First-principles data

Ga4Al2N3As3 [R3]; r2SCAN meta-GGA; enthalpy of formation -0.38 eV per atom
tetragonal Rh2LaSrN2 [P-4m2], N-site O, 1 in every 8 substituted; r2SCAN meta-GGA; N(E) within ~0.4 eV of EF 0.414 states/eV per atom